First-principles data

1. free-standing (001) slab of nonpolar orthorhombic (Pbcn) ZrO2 with 6 cation layers, indices for (a, b, c) = (5.0, 5.6, 5.2) Å, 1 H2O(ads) per 28 Å² on each side: PBEsol on r2SCAN+rVV10 geometries (remark: not checked against measurements) ΔE_bulk of the parent phase relative to the m-phase (P21/c) 159.5 meV per cation
2. free-standing (111) slab of polar orthorhombic (Pca21) Hf0.5Zr0.5O2 with 5 cation layers, polar along c, Hf and Zr ordered in alternate layers, after adsorption of 1 HCl on each face of the 45 Å² cell: LDA on r2SCAN+rVV10 geometries (remark: not checked against measurements) ΔE_bulk of the parent phase relative to the m-phase (P21/c) 43.3 meV per cation